ScPdPt [P63/mmc] by r²SCAN => electrons per atom (filled shells, Sc 3d) 1.7, band centre from the Fermi level (filled shells, Sc 3d) -3.06 eV, electrons per atom (filled shells, Pd 4d) 9.3, band centre from the Fermi level (filled shells, Pd 4d) -3.50 eV, electrons per atom (filled shells, Pt 5d) 9.0, band centre from the Fermi level (filled shells, Pt 5d) -3.35 eV
K₂SrCaF₆ [P2₁/c] by r²SCAN => electrons per atom (filled shells, K 3p) 6.0, band centre from the valence band top (filled shells, K 3p) -9.41 eV, electrons per atom (filled shells, F 2p) 5.8, band centre from the valence band top (filled shells, F 2p) -0.50 eV
LaCoRuO₆ [P312] by r2SCAN+U => electrons per atom (filled shells, Ru 4d) 5.4, band centre from the Fermi level (filled shells, Ru 4d) -4.79 eV, electrons per atom (filled shells, O 2p) 4.8, band centre from the Fermi level (filled shells, O 2p) -3.38 eV
SrCuAl₂Si [I4mm] by r²SCAN => electrons per atom (filled shells, Cu 3d) 9.7, band centre from the Fermi level (filled shells, Cu 3d) -3.70 eV, electrons per atom (filled shells, Al 3p) 2.4, band centre from the Fermi level (filled shells, Al 3p) -3.49 eV, electrons per atom (filled shells, Si 3p) 3.3, band centre from the Fermi level (filled shells, Si 3p) -3.03 eV
LiCoSe2 [P-3m1] by r²SCAN => electrons per atom (filled shells, Co 3d) 7.7, band centre from the valence band top (filled shells, Co 3d) -1.76 eV, electrons per atom (filled shells, Se 4p) 4.7, band centre from the valence band top (filled shells, Se 4p) -3.43 eV
BiMgTi(PO₄)₃ [R3c] by r²SCAN => electrons per atom (filled shells, P 3p) 1.0, band centre from the valence band top (filled shells, P 3p) -5.66 eV, electrons per atom (filled shells, O 2p) 5.0, band centre from the valence band top (filled shells, O 2p) -3.44 eV
C12H11BrN2O [P-1] by r2SCAN+rVV10 => electrons per atom (filled shells, C 2p) 2.8, band centre from the valence band top (filled shells, C 2p) -5.08 eV, electrons per atom (filled shells, H 1s) 0.7, band centre from the valence band top (filled shells, H 1s) -5.52 eV, electrons per atom (filled shells, O 2p) 4.0, band centre from the valence band top (filled shells, O 2p) -5.33 eV
Fe(NH3)2C2O4 [C2/c] by r2SCAN+U+rVV10 => electrons per atom (filled shells, Fe 3d) 6.2, band centre from the valence band top (filled shells, Fe 3d) -3.21 eV, electrons per atom (filled shells, C 2p) 1.4, band centre from the valence band top (filled shells, C 2p) -6.98 eV, electrons per atom (filled shells, O 2p) 4.7, band centre from the valence band top (filled shells, O 2p) -5.00 eV
C17H15BrN2O2 [P-1] by r2SCAN+rVV10 => electrons per atom (filled shells, N 2p) 3.4, band centre from the valence band top (filled shells, N 2p) -4.29 eV, electrons per atom (filled shells, Br 4p) 5.0, band centre from the valence band top (filled shells, Br 4p) -2.57 eV
Th₃Al₂C₂ [I4/mmm] by r²SCAN => electrons per atom (filled shells, Th 6d) 2.6, band centre from the Fermi level (filled shells, Th 6d) -2.38 eV, electrons per atom (filled shells, Th 5f) 0.5, band centre from the Fermi level (filled shells, Th 5f) -1.47 eV, electrons per atom (filled shells, Al 3p) 1.8, band centre from the Fermi level (filled shells, Al 3p) -2.15 eV
Sc₄GeSiN₂ [P6̄m2] by r²SCAN => electrons per atom (filled shells, Si 3p) 3.0, band centre from the Fermi level (filled shells, Si 3p) -2.55 eV, electrons per atom (filled shells, N 2p) 4.2, band centre from the Fermi level (filled shells, N 2p) -4.20 eV
TaRh5In4 [P4/mmm] by r²SCAN => electrons per atom (filled shells, In 5p) 2.0, band centre from the Fermi level (filled shells, In 5p) -4.17 eV
LaZn₃Ga₄ [P4/mmm] by r²SCAN => electrons per atom (filled shells, La 5d) 2.5, band centre from the Fermi level (filled shells, La 5d) -2.38 eV, electrons per atom (filled shells, La 4f) 0.2, band centre from the Fermi level (filled shells, La 4f) -1.48 eV, electrons per atom (filled shells, Zn 3d) 9.9, band centre from the Fermi level (filled shells, Zn 3d) -7.71 eV
RbHPO₃F [P2₁/c] by r²SCAN => electrons per atom (filled shells, O 2p) 5.0, band centre from the valence band top (filled shells, O 2p) -2.19 eV, electrons per atom (filled shells, F 2p) 5.6, band centre from the valence band top (filled shells, F 2p) -4.84 eV
Y6IrBi2 [P-62m] by r2SCAN+rVV10 => electrons per atom (filled shells, Y 4d) 2.0, band centre from the Fermi level (filled shells, Y 4d) -1.91 eV, electrons per atom (filled shells, Ir 5d) 8.0, band centre from the Fermi level (filled shells, Ir 5d) -2.72 eV, electrons per atom (filled shells, Bi 6s) 1.6, band centre from the Fermi level (filled shells, Bi 6s) -11.44 eV
Ti₃Nb₂In [P4/mmm] by r²SCAN => electrons per atom (filled shells, In 5p) 2.5, band centre from the Fermi level (filled shells, In 5p) -2.61 eV
Sc3PtZn [Cmcm] by r²SCAN => electrons per atom (filled shells, Sc 3d) 1.9, band centre from the Fermi level (filled shells, Sc 3d) -1.73 eV, electrons per atom (filled shells, Pt 5d) 9.0, band centre from the Fermi level (filled shells, Pt 5d) -3.77 eV, electrons per atom (filled shells, Zn 3d) 9.9, band centre from the Fermi level (filled shells, Zn 3d) -7.43 eV
Sr₃Ge₂B₆O₁₆ [P1̄] by r²SCAN => electrons per atom (filled shells, O 2p) 5.0, band centre from the valence band top (filled shells, O 2p) -2.81 eV
CaRh2In9 [P6/mmm] by r²SCAN => electrons per atom (filled shells, Rh 4d) 8.4, band centre from the Fermi level (filled shells, Rh 4d) -2.88 eV, electrons per atom (filled shells, In 5s) 1.1, band centre from the Fermi level (filled shells, In 5s) -5.85 eV, electrons per atom (filled shells, In 5p) 2.1, band centre from the Fermi level (filled shells, In 5p) -3.50 eV
Y2MoO3(SeO3)3 [P-1] by r²SCAN => electrons per atom (filled shells, Y 4d) 1.1, band centre from the valence band top (filled shells, Y 4d) -3.42 eV, electrons per atom (filled shells, Mo 4d) 3.4, band centre from the valence band top (filled shells, Mo 4d) -4.27 eV, electrons per atom (filled shells, Se 4p) 2.1, band centre from the valence band top (filled shells, Se 4p) -4.81 eV
Ba₂ScGaO₅ [Imma] by r²SCAN => electrons per atom (filled shells, Ba 5p) 5.9, band centre from the valence band top (filled shells, Ba 5p) -10.61 eV, electrons per atom (filled shells, Sc 3d) 1.2, band centre from the valence band top (filled shells, Sc 3d) -2.00 eV, electrons per atom (filled shells, Ga 4s) 0.5, band centre from the valence band top (filled shells, Ga 4s) -5.82 eV
La₂Ir₄ZnGa₃ [P4̄m2] by r²SCAN => electrons per atom (filled shells, La 5d) 2.0, band centre from the Fermi level (filled shells, La 5d) -2.98 eV, electrons per atom (filled shells, La 4f) 0.2, band centre from the Fermi level (filled shells, La 4f) -1.99 eV, electrons per atom (filled shells, Ir 5d) 8.1, band centre from the Fermi level (filled shells, Ir 5d) -2.49 eV
K₂Cu(SeO₃)₂ [C2/m] by r2SCAN+U => electrons per atom (filled shells, K 3p) 6.0, band centre from the valence band top (filled shells, K 3p) -11.73 eV, electrons per atom (filled shells, Cu 3d) 9.2, band centre from the valence band top (filled shells, Cu 3d) -3.07 eV, electrons per atom (filled shells, Se 4p) 2.2, band centre from the valence band top (filled shells, Se 4p) -4.65 eV
SnC₅ONH₄SCl [P1̄] by r2SCAN+rVV10 => electrons per atom (filled shells, Sn 5p) 1.3, band centre from the valence band top (filled shells, Sn 5p) -2.65 eV, electrons per atom (filled shells, C 2p) 2.6, band centre from the valence band top (filled shells, C 2p) -5.39 eV, electrons per atom (filled shells, O 2p) 4.5, band centre from the valence band top (filled shells, O 2p) -4.03 eV